compound; space group; theory; result
OsZrNa2O6; Fm-3m, no. 225; r²SCAN; unsigned on-site spin magnetic moment (Os, w/ SOC) 0.66 μB
IrCd2Li3O6; C2/m, no. 12; r²SCAN; calculated band gap with SOC 0.08 eV
Sr2ZnB2O6; C2/m, no. 12; r²SCAN; "slope of Eg versus pressure 51.2 meV/GPa; calculated volume deformation potential of the band gap aV -5.23 eV; calculated logarithmic volume derivative of the minimum direct bandgap -5.23 eV; bulk modulus under hydrostatic loading 102 GPa"
ZnLa3Si2; Pnma, no. 62; r²SCAN; "number of 5d electrons per lanthanum atom in filled states 2.2; lanthanum 5d band centre (filled states only, Fermi level at zero) -1.72 eV; number of 4f electrons per lanthanum atom in filled states 0.1; lanthanum 4f band centre (filled states only, Fermi level at zero) -1.31 eV; number of 3d electrons per zinc atom in filled states 9.9; zinc 3d band centre (filled states only, Fermi level at zero) -7.49 eV"